Calculated properties

According to PET-MAD-S 1.6 (machine-learned potential), a N-on-S substitution (N_{S}) (site 2 of 3) in SnTaS3Se in P3m1 (1/12 substitution) (remark: doubtful: it includes the strain energy of another functional's geometry) has a substitution energy of 2.47 eV.
At the HSE06 level, a P-on-Se substitution (P_{Se}) in platinum bismuth selenide (Pt3Bi2Se2) in I213 (1/8 substitution) shows a substitution energy of 0.22 eV.
According to HSE06, a F-on-O substitution (F_{O}) (next to 2 Nb) in potassium metaniobate (KNbO3) in P4mm (1/24 substitution) (remark: doubtful) has a substitution energy of -0.66 eV.
According to PET-OMat-S (machine-learned potential), a Pb-on-Ni substitution (Pb_{Ni}) in intermetallic V3Ni in Pm-3n (1/8 substitution) has a substitution energy of 2.25 eV.
At the vdW-DF3-opt1 level, a Cu-on-Au substitution (Cu_{Au}) (site 1 of 3) in intermetallic Ba3Au4 in R-3 (1/16 substitution) (remark: doubtful: it includes the strain energy of another functional's geometry) shows a substitution energy of 1.39 eV.
At the LDA level, a Ge-on-As substitution (Ge_{As}) (site 7 of 7) in indium gallium arsenide (In5Ga2As7) in P1 (1/14 substitution) (remark: doubtful: it includes the strain energy of another functional's geometry) shows a substitution energy of 1.08 eV.
At the PBEsol level, Cd substituting for In (site 5 of 6) in In6Al2P5Sb3 in Pm (1 in 12) shows a substitution energy of 0.19 eV.
According to mBEEF, a Ga-on-B substitution (Ga_{B}) (site 1 of 3) in yttrium tetraboride (YB4) in P4/mbm (1/32 substitution) (remark: doubtful: it includes the strain energy of another functional's geometry) has a substitution energy of 4.75 eV.
According to r2SCAN, S substituting for O in LaNbPO in P4/nmm (1 in 8) (remark: doubtful) has a substitution energy of 4.34 eV.
At the PBEsol level, a Cu-on-Pt substitution (Cu_{Pt}) in intermetallic Mg4Pt2PdAu in R-3m (1/8 substitution) shows a substitution energy of 1.49 eV.
At the r2SCAN level, P substituting for C (site 1 of 6) in TiHf4NbC6 in P3m1 (1 in 24) (remark: doubtful) shows a substitution energy of 0.96 eV.
At the N12 level, a Cd-on-Ga substitution (Cd_{Ga}) in calcium rhodium gallium germanide (CaRh2GaGe) in I4mm (1/5 substitution) shows a substitution energy of 1.72 eV.
According to HSE06, an Y-on-Lu substitution (Y_{Lu}) in M'-lutetium orthotantalate (1/4 substitution) (remark: doubtful: it includes the strain energy of another functional's geometry) has a substitution energy of -0.33 eV.
According to PBEsol, Cl substituting for Se in kesterite Cu2ZnSnSe4 in I-4 (1 in 20) (remark: doubtful) has a substitution energy of 0.05 eV.
According to MACE-MPA-0 (machine-learned potential), a P-on-Mg substitution (P_{Mg}) in LiNbO3-type magnesium titanium trioxide in R3c (1/8 substitution) has a substitution energy of 5.03 eV.
At the r2SCAN level, a Br-on-B substitution (Br_{B}) in AlB2-type hafnium diboride (1/16 substitution) shows a substitution energy of 9.95 eV.